bare CoSi2(111), ending in a Si-Co-Si trilayer, surface Co atom (bonded to 7 Si, and to Hf of the adsorbate; 0.6 Å below the adsorbate-free surface's top heavy atom; one of 3 alike) beside intact adsorbed Hf(NMe2)4, coverage 0.91 per nm² | PBEsol ΔSCF on r2SCAN+rVV10 geometries (remark: its lab check passed, but had no case like this; its calibration, in a metal, may not carry over) | Fermi-referenced Co 2p3/2 XPS binding energy calibrated to a single measured peak 778.43 eV
bare (0001)-oriented cobalt surface, surface Co atom (bonded to H and 9 Co; level with the adsorbate-free surface's top heavy atom; one of 2 alike) beside reacted SiHCl3 (split into Cl2Si (on Co), H (on Co) and Cl (on Co)), adsorption density 1.19 nm⁻² | RPBE ΔSCF on r2SCAN+rVV10 geometries (remark: its lab check passed, but had no case like this; its calibration, in a metal, may not carry over; other products may be lower; about the mean of a spin-split line) | Fermi-referenced Co 2p3/2 XPS binding energy calibrated to a single measured peak 778.14 eV